Computed values

InGaZnO4 in the amorphous state, O atom (bonded to 1 In, 1 Ga and 1 Zn; 3.54 Å from the defect) at an O vacancy holding one H (charge +1; as H on metal; the missing O was bonded to 2 In and 1 Ga; nearest metals Ga at 1.8 Å, In at 2.2 Å, In at 3.0 Å, Ga at 3.7 Å and Ga at 3.7 Å) by HSE06 on r2SCAN geometries (remark: such values missed their lab check; a learned potential made the glass) -> ¹⁷O QCC (C_Q) 6.00 MHz
amorphous In-Zn-O with In:Zn = 1:3, O atom (bonded to 1 In and 2 Zn; 2.54 Å from the defect) at interstitial H (charge -1; as H on metal; nearest metals Zn at 1.8 Å, Zn at 1.9 Å, In at 2.1 Å, Zn at 2.9 Å and Zn at 3.0 Å) by HSE06 on r2SCAN geometries (remark: such values missed their lab check; a learned potential made the glass; usually not the lowest form at this charge) -> ¹⁷O QCC (C_Q) 5.40 MHz